Computed values

Crystal  Space group  Case  Theory  Result
TiGeO4  I41/a  -  DFT (r2SCAN)  volume 9.5 Å³/atom
InAlP2  P-4m2  +1% biaxial strain in the (110) plane  DFT (PBEsol)  energy relative to the unstrained cell 1.460 meV/atom; mean in-plane stress, positive in tension 1.021 GPa